gaseous InCl(OMe), name: chloro(methoxo)indium by G0W0@ωB97X-D3(BJ)//ωB97X-D3(BJ) (remark: not checked against measurements) → binding energy of occupied level 1 (counted from the highest, with levels of like energy grouped) 8.8 eV, binding energy of occupied level 2 (counted from the highest, with levels of like energy grouped) 10.4 eV, binding energy of occupied level 3 (counted from the highest, with levels of like energy grouped) 10.5 eV, binding energy of occupied level 4 (counted from the highest, with levels of like energy grouped) 11.4 eV, binding energy of occupied level 5 (counted from the highest, with levels of like energy grouped) 11.4 eV, binding energy of occupied level 6 (counted from the highest, with levels of like energy grouped) 12.7 eV
gaseous As2H4, name: diarsane by G0W0@ωB97X-D3(BJ)//ωB97X-D3(BJ) → binding energy of occupied level 1 (counted from the highest, with levels of like energy grouped) 9.1 eV, binding energy of occupied level 2 (counted from the highest, with levels of like energy grouped) 11.3 eV, binding energy of occupied level 3 (counted from the highest, with levels of like energy grouped) 11.4 eV, binding energy of occupied level 4 (counted from the highest, with levels of like energy grouped) 12.4 eV, binding energy of occupied level 5 (counted from the highest, with levels of like energy grouped) 13.5 eV, binding energy of occupied level 6 (counted from the highest, with levels of like energy grouped) 18.9 eV
gaseous ZrH2Cl2, name: dichlorodihydridozirconium by G0W0@ωB97X-D3(BJ)//ωB97X-D3(BJ) (remark: not checked against measurements) → binding energy of occupied level 1 (counted from the highest, with levels of like energy grouped) 11.3 eV, binding energy of occupied level 2 (counted from the highest, with levels of like energy grouped) 11.6 eV, binding energy of occupied level 3 (counted from the highest, with levels of like energy grouped) 12.4 eV, binding energy of occupied level 4 (counted from the highest, with levels of like energy grouped) 12.7 eV, binding energy of occupied level 5 (counted from the highest, with levels of like energy grouped) 12.9 eV, binding energy of occupied level 6 (counted from the highest, with levels of like energy grouped) 13.4 eV
gaseous Mo(iPr)F5, name: pentafluoro(isopropyl)molybdenum by G0W0@ωB97X-D3(BJ)//ωB97X-D3(BJ) (remark: not checked against measurements) → binding energy of occupied level 1 (counted from the highest, with levels of like energy grouped) 10.8 eV, binding energy of occupied level 2 (counted from the highest, with levels of like energy grouped) 13.3 eV, binding energy of occupied level 3 (counted from the highest, with levels of like energy grouped) 14.1 eV, binding energy of occupied level 4 (counted from the highest, with levels of like energy grouped) 14.3 eV, binding energy of occupied level 5 (counted from the highest, with levels of like energy grouped) 14.5 eV, binding energy of occupied level 6 (counted from the highest, with levels of like energy grouped) 14.7 eV